According to DFT (r2SCAN), a (210) slab of Mn3IrSi (#198) has a specific surface energy of 1.9 J/m2.
According to DFT (r2SCAN), Ba2Mn3ZnGe4 (#129) has an E_form of -0.5 eV/atom.
According to DFT (r2SCAN), Be2AlPN4 (I-42m) has an E_form of -1.3 eV/atom.
At the DFT-PBEsol level, NbFeB2 (Amm2) shows a magnetization M of 0.4 μB per atom.